Simulation summary

Formula  Space group  Functional  Remark  Highest phonon wavenumber at q = 0 (without LO–TO splitting) [cm^-1]
Ba3Zr2NbO9 (barium zirconium niobium oxide)  P4/mmm, tetragonal  SevenNet-0 (machine-learned potential)  without LO-TO splitting  606